DFT results

crystal & system & functional & remark & thermochemical onset at 0 K [eV] \\
\hline
gas-phase dissociative ionization e⁻ + Rh(NH2)(chd) → Rh(chd)⁺ + NH2 + 2 e⁻ & chd: 1,3-cyclohexadiene & r²SCAN-D4//ωB97X-D3(BJ) & not checked against measurements & 9.38 \\
gas-phase dissociative electron attachment e⁻ + Ru(EtCp)Et → RuEt + EtCp⁻ & - & ωB97M-V//ωB97X-D3(BJ) & not checked against measurements; a species has a lower, rearranged form & 2.59 \\
gas-phase dissociative ionization e⁻ + Ti(C5Me5)(OMe)3 → Ti(OMe)3 + C5Me5⁺ + 2 e⁻ & - & PBE0-D3(BJ)//ωB97X-D3(BJ) & not checked against measurements & 9.52 \\
gas-phase ion-pair formation e⁻ + GaH(OtBu) → GaH⁻ + OtBu⁺ (rearranged) + e⁻ & - & CCSD(T)//ωB97X-D3(BJ) & not checked against measurements & 8.29 \\
gas-phase ion-pair formation e⁻ + HfCp(NH2)2 → Hf(NH2)2⁺ + Cp⁻ + e⁻ & - & B2GP-PLYP-D3(BJ)//ωB97X-D3(BJ) & not checked against measurements & 8.83 \\
gas-phase dissociative ionization e⁻ + MoF5(SMe) → MoF5⁺ + SMe + 2 e⁻ & - & B2GP-PLYP-D3(BJ)//ωB97X-D3(BJ) & not checked against measurements & 11.59 \\
Cl-loss channel forming IrF⁻ in DEA to gaseous IrFCl & - & PBE0-D3(BJ)//ωB97X-D3(BJ) & not checked against measurements & 2.42 \\
the gas-phase ion-pair formation e⁻ + BCl(NH3) → BCl⁻ + NH3⁺ + e⁻ & - & r²SCAN-D4//ωB97X-D3(BJ) & not checked against measurements & 10.09 \\
the gas-phase dissociative electron attachment e⁻ + SeH(NCO) → Se(NCO) + H⁻ & - & B2GP-PLYP-D3(BJ)//ωB97X-D3(BJ) & not checked against measurements & 2.39 \\
gas-phase electron-impact dissociative ionization Si(CF$_{3}$)$_{4}$ + e⁻ → CF$_{3}$⁺ + Si(CF$_{3}$)$_{3}$ + 2e⁻ & - & PBE0-D3(BJ)//ωB97X-D3(BJ) & not checked against measurements & 12.39 \\
gas-phase dissociative electron attachment e⁻ + Ti(vinyl)Cl3 → Ti(vinyl)Cl2 + Cl⁻ & - & r²SCAN-D4//ωB97X-D3(BJ) & not checked against measurements & 0.69 \\
the gas-phase ion-pair formation e⁻ + IrCp(CO)(OH2) → IrCp(CO)⁻ + H2O⁺ + e⁻ & - & ωB97M-V//ωB97X-D3(BJ) & not checked against measurements & 11.79 \\
gas-phase reaction e + GaH$_{2}$Br → GaHBr + H⁺ + 2e & - & PBE0-D3(BJ)//ωB97X-D3(BJ) & not checked against measurements & 16.78 \\
the gas-phase ion-pair formation e⁻ + ZrO(OH)2 → Zr(OH)2⁺ + O⁻ + e⁻ & - & ωB97M-V//ωB97X-D3(BJ) & not checked against measurements & 12.09 \\
gas-phase dissociative ionization e⁻ + Rh(C4H6) → Rh⁺ + 1,3-C4H6 + 2 e⁻ & ligand: butadiene & PBE0-D3(BJ)//ωB97X-D3(BJ) & not checked against measurements; an atom's spin-orbit lowering may be too small & 9.56 \\
dipolar dissociation (DD) channel e⁻ + BrF$_{3}$ → F⁻ + [BrF$_{2}$]⁺ + e⁻ (gas phase) & - & ωB97M-V//ωB97X-D3(BJ) & not checked against measurements & 9.49 \\
O-loss channel forming TiCl⁻ in DEA to gaseous TiOCl & - & r²SCAN-D4//ωB97X-D3(BJ) & not checked against measurements & 6.18 \\
gas-phase dissociative electron attachment e⁻ + AsCl2(NEt2) → AsCl2⁻ + NEt2 & - & PBE0-D3(BJ)//ωB97X-D3(BJ) & not checked against measurements; a ground state's spin is unsure & 0.77 \\
e + Sb(SiH$_{3}$)$_{2}$ → SiH$_{3}$ + Sb(SiH$_{3}$)+ + 2e (dissociative ionization, gas phase) & - & r²SCAN-D4//ωB97X-D3(BJ) & not checked against measurements & 10.64 \\
the gas-phase dissociative ionization e⁻ + CHClBr → CHBr⁺ + Cl + 2 e⁻ & - & CCSD(T)//ωB97X-D3(BJ) & not checked against measurements & 12.53 \\
CF$_{3}$⁻ + CHF$_{2}$⁺ ion-pair channel of gas-phase C$_{2}$HF$_{5}$ under electron impact & parent molecule: pentafluoroethane & r²SCAN-D4//ωB97X-D3(BJ) & not checked against measurements & 11.04 \\
dissociative electron attachment to gas-phase Si(CF$_{3}$)Cl$_{3}$ forming CF$_{3}$⁻ and SiCl$_{3}$ & - & CCSD(T)//ωB97X-D3(BJ) & not checked against measurements & 1.91 \\
gas-phase negative ion formation via e⁻ + InHI$_{2}$ → InHI + I⁻ & - & PBE0-D3(BJ)//ωB97X-D3(BJ) & not checked against measurements & -0.18 \\
dipolar dissociation (DD) channel e⁻ + Ge(O)H → O⁻ + [GeH]⁺ + e⁻ (gas phase) & - & ωB97M-V//ωB97X-D3(BJ) & not checked against measurements & 10.64 \\
the gas-phase dissociative electron attachment e⁻ + SnMe(OH) → SnMe⁻ + OH & - & r²SCAN-D4//ωB97X-D3(BJ) & not checked against measurements & 2.84 \\
the gas-phase dissociative electron attachment e⁻ + SiF3(OH) → SiF2(OH)⁻ + F & - & ωB97M-V//ωB97X-D3(BJ) & not checked against measurements & 4.87 \\
gas-phase dissociative electron attachment e⁻ + NiH(dmap) → Ni(dmap)⁻ + H & dmap: 1-dimethylamino-2-propoxo & B2GP-PLYP-D3(BJ)//ωB97X-D3(BJ) & not checked against measurements; a ground state's spin is unsure; an electronic state is unsure & 2.86 \\
gas-phase negative ion formation via e⁻ + ReO$_{2}$Cl$_{3}$ → ReO$_{2}$Cl$_{2}$ + Cl⁻ & - & B2GP-PLYP-D3(BJ)//ωB97X-D3(BJ) & not checked against measurements & -1.35 \\
the gas-phase ion-pair formation e⁻ + BHI → BI⁺ + H⁻ + e⁻ & - & r²SCAN-D4//ωB97X-D3(BJ) & not checked against measurements & 11.41 \\
gas-phase dissociative ionization e⁻ + ZrCpH3 → ZrH3 + Cp⁺ + 2 e⁻ & - & B2GP-PLYP-D3(BJ)//ωB97X-D3(BJ) & not checked against measurements & 13.04 \\
gas-phase dissociative electron attachment e⁻ + Ga(CH2tBu)Cl2 → Ga(CH2tBu)Cl + Cl⁻ & - & PBE0-D3(BJ)//ωB97X-D3(BJ) & not checked against measurements & 0.78 \\
gas-phase dissociative electron attachment e⁻ + Si(OH)(OMe)3 → Si(OMe)3 + OH⁻ & - & B2GP-PLYP-D3(BJ)//ωB97X-D3(BJ) & not checked against measurements & 4.10 \\